We ran PBEsol on HSE06 geometries on Ba on Zr's site in monoclinic ZrO2 (P21/c) (charge -1, spin 1/2, about C1 symmetry, nucleus: Zr with 7 O at 1.99 to 2.36 Å, 2.29 Å from the atom with the most spin) (remark: this charge is never the stable one) and found that its e²qQ/h (⁹¹Zr) is -44.6 MHz and its Voronoi atomic spin population ρ is -0.010 electrons. We ran PBEsol on HSE06 geometries on the (V_O–V_O) defect complex in zircon-type ZrSiO4 (charge +1, spin 1/2, about C2v symmetry, nucleus: Zr with 7 O at 2.05 to 2.25 Å, 3.7 Å from the atom with the most spin, mean of 2 alike) (remark: not checked against measurements) and found that its e²qQ/h (⁹¹Zr) is -48.5 MHz. When C on O's site next to Sr on Hf's site in HfZrO4 (Pc) (polar orthorhombic phase, Hf and Zr in alternate (001) planes, charge -1, spin 1/2, on the O site with 2 Hf and 1 Zr at a mean 2.11 Å, about C1 symmetry, nucleus: Zr with 7 O at 2.05 to 2.30 Å, 3.55 Å from the atom with the most spin) is calculated with HSE06, the e²qQ/h (⁹¹Zr) is -29.1 MHz, the asymmetry parameter η is 0.83, the Voronoi atomic spin population ρ is 0.008 electrons, the local s-channel spin population (PAW-sphere projection) is 0.001 electrons, the p contribution to the site's PAW-sphere spin magnetisation is 0.001 electrons and the integrated d spin density inside the atomic PAW sphere is 0.005 electrons. When Si on Y's site next to Zr on Y's site in cubic Y2O3 (Ia-3) (charge +1, spin 1/2, on the Y site with 6 O at a mean 2.28 Å and the Y site with 6 O at a mean 2.28 Å, about C1 symmetry, nucleus: Zr with 6 O at 2.05 to 2.76 Å, part of the defect and with the most spin) is calculated with HSE06 (remark: not checked against measurements; this charge is never the stable one), the e²qQ/h (⁹¹Zr) is -51.7 MHz and the asymmetry parameter η is 0.85.